{"formula": "scandium monoselenide", "sg": "P-6m2, #187", "case": "(11-20) surface plane, 5.4-Å-thick slab", "xc": "r2SCAN", "calculated band gap [eV]": 0.00}